First-principles data

formula & case & functional & remark & relative change in optical effective mass due to spin-orbit coupling for the undoped host with rigid bands at the same electron density [%] \\
\hline
Si-doped InN (P63mc, 1.39% of In sites substituted, 4.5×10²⁰ cm⁻³) & periodic neutral impurities, r2SCAN lattice of the undoped host & r2SCAN meta-GGA & the same calculation in HSE06 missed its lab check & 0.0 \\
cubic SrTiO3 (Pm-3m) with F on 1.23% of the O sites (6.2×10²⁰ cm⁻³) & periodic array of neutral dopants, at the undoped r2SCAN lattice & r2SCAN meta-GGA & the same calculation in HSE06 missed its lab check; forms that distort the whole host were lower & 2 \\